Calculations on the (110) surface of Hf4ZrC5 in I4/m (5.2 Å film) with r2SCAN yield a mean distance to the nearest neighbour of 2.146 Å, a distance between the film's outermost nuclei of 3.981 Å and a shortest distance between two atoms of 2.072 Å.
With r2SCAN, we obtain for intermetallic Y2PdGa2(0 1 0) surface in C2/m, No. 12 (film 6.4 angstroms in thickness) a mean distance to the nearest neighbour of 2.711 Å, a distance between the film's outermost nuclei of 4.698 Å and a shortest distance between two atoms of 2.489 Å.
Calculations on the (100) surface of Ba2AuSe in Pmmn (9.1 Å film) with PBEsol yield a mean distance to the nearest neighbour of 3.135 Å, a distance between the film's outermost nuclei of 6.767 Å and a shortest distance between two atoms of 3.113 Å.
With r2SCAN, we obtain for intermetallic CaLa5(1 1 0) surface in P4/mmm, No. 123 (film 5.1 angstroms in thickness) a mean distance to the nearest neighbour of 3.494 Å, a distance between the film's outermost nuclei of 2.933 Å and a shortest distance between two atoms of 3.287 Å.
Calculations on intermetallic AgAu3Sn(1 1 0) surface in C2/c, No. 15 (film 9.1 angstroms in thickness) with PBEsol yield a mean distance to the nearest neighbour of 2.778 Å, a distance between the film's outermost nuclei of 8.077 Å and a shortest distance between two atoms of 2.714 Å.
With r2SCAN, we obtain for intermetallic PtNi5(1 0 1) surface in P4/mmm, No. 123 (film 12.5 angstroms in thickness) a mean distance to the nearest neighbour of 2.429 Å, a distance between the film's outermost nuclei of 11.32 Å and a shortest distance between two atoms of 2.379 Å.
Calculations on intermetallic La3Rh2CuIn3(10-10) surface in P-62m, No. 189 (film 13.0 angstroms in thickness) with r2SCAN yield a mean distance to the nearest neighbour of 2.845 Å, a distance between the film's outermost nuclei of 11.85 Å and a shortest distance between two atoms of 2.720 Å.
With r2SCAN, we obtain for a (0 1 0) slab of cobalt aluminum silicide (CoAl2Si2) in C2/m, No. 12 (film 5.5 angstroms in thickness) a mean distance to the nearest neighbour of 2.319 Å, a distance between the film's outermost nuclei of 4.035 Å and a shortest distance between two atoms of 2.222 Å.
Calculations on the (101) surface of HfTi2Al4 in I4/mmm (4.1 Å film) with r2SCAN yield a mean distance to the nearest neighbour of 2.638 Å and a distance between the film's outermost nuclei of 2.375 Å.
Calculations on intermetallic MgHoSn(1 0 0) surface in I4/mmm, No. 139 (film 4.4 angstroms in thickness) with PBEsol yield a mean distance to the nearest neighbour of 2.989 Å, a distance between the film's outermost nuclei of 2.328 Å and a shortest distance between two atoms of 2.949 Å.
Calculations on a (11-20) slab of magnesium copper arsenide (MgCuAs) in P6_3mc, No. 186 (film 8.2 angstroms in thickness) with PBEsol yield a mean distance to the nearest neighbour of 2.485 Å, a distance between the film's outermost nuclei of 6.369 Å and a shortest distance between two atoms of 2.416 Å.
With r2SCAN, we obtain for intermetallic Ti3Fe2Ga(1 1 0) surface in P4/mmm, No. 123 (film 6.2 angstroms in thickness) a mean distance to the nearest neighbour of 2.509 Å, a distance between the film's outermost nuclei of 4.422 Å and a shortest distance between two atoms of 2.370 Å.
Calculations on a freestanding sheet of W2SeTe3 in Pm, No. 6 (number of layers: 1) with r²SCAN+D3(BJ) yield a mean distance to the nearest neighbour of 2.652 Å, a height between the outermost atoms of 3.938 Å, a lattice constant a of 3.427 Å and a lattice constant b of 6.250 Å.
With PBEsol, we obtain for a (1 0 0) slab of hafnium zirconium cobalt silicide (HfZrCoSi2) in I-4m2, No. 119 (film 3.8 angstroms in thickness) a mean distance to the nearest neighbour of 2.464 Å, a distance between the film's outermost nuclei of 3.183 Å and a shortest distance between two atoms of 2.333 Å.
Calculations on a (010)-oriented film of Ga2PAs (film thickness ca. 14 Å, Miller–Bravais indices {11-20} in the hexagonal parent, N substitution at the outermost As positions) with PBEsol yield a mean distance to the nearest neighbour of 2.208 Å, a height between the outermost atoms of 11.74 Å and a distance from a replaced site to the nearest atom of the rest of the film of 1.714 Å.
With PBEsol, we obtain for a (11-20) slab of manganese rhodium germanide (Mn2Rh3Ge) in P-3m1, No. 164 (film 6.4 angstroms in thickness) a mean distance to the nearest neighbour of 2.529 Å, a distance between the film's outermost nuclei of 4.407 Å and a shortest distance between two atoms of 2.469 Å.
With r2SCAN, we obtain for intermetallic RuCo5Al6(0 1 0) surface in Cmmm, No. 65 (film 12.1 angstroms in thickness) a mean distance to the nearest neighbour of 2.437 Å, a distance between the film's outermost nuclei of 10.25 Å and a shortest distance between two atoms of 2.386 Å.
With r2SCAN, we obtain for intermetallic Pt4Cu3Al(1 0 0) surface in C2/m, No. 12 (film 7.9 angstroms in thickness) a mean distance to the nearest neighbour of 2.566 Å, a distance between the film's outermost nuclei of 6.107 Å and a shortest distance between two atoms of 2.512 Å.
With r2SCAN, we obtain for intermetallic La2PdNiCu(0 1 0) surface in P2_1/m, No. 11 (film 8.3 angstroms in thickness) a mean distance to the nearest neighbour of 2.618 Å, a distance between the film's outermost nuclei of 6.622 Å and a shortest distance between two atoms of 2.396 Å.
Calculations on intermetallic BaCa6(11-20) surface in R-3, No. 148 (film 8.2 angstroms in thickness) with PBEsol yield a mean distance to the nearest neighbour of 3.693 Å, a distance between the film's outermost nuclei of 6.802 Å and a shortest distance between two atoms of 3.631 Å.
Calculations on intermetallic Au2ZnGa2(0001) surface in P-3m1, No. 164 (film 15.8 angstroms in thickness) with r2SCAN yield a mean distance to the nearest neighbour of 2.637 Å, a distance between the film's outermost nuclei of 14.35 Å and a shortest distance between two atoms of 2.591 Å.
Calculations on a freestanding sheet of TaWS2Se2 in Cm, No. 8 (number of layers: 1) with r²SCAN+D3(BJ) yield a mean distance to the nearest neighbour of 2.464 Å, a height between the outermost atoms of 3.230 Å, a lattice constant a of 3.323 Å and a lattice constant b of 5.768 Å.
With r2SCAN, we obtain for the (010) surface of MnCoB2 in Pmc21 (4.0 Å film) a mean distance to the nearest neighbour of 1.876 Å, a distance between the film's outermost nuclei of 2.840 Å and a shortest distance between two atoms of 1.655 Å.
With r2SCAN, we obtain for a (0001) slab of aluminum hafnium zirconium carbide (Al4HfZr2C6) in R-3m, No. 166 (film 16.3 angstroms in thickness) a mean distance to the nearest neighbour of 2.126 Å, a distance between the film's outermost nuclei of 14.31 Å and a shortest distance between two atoms of 1.934 Å.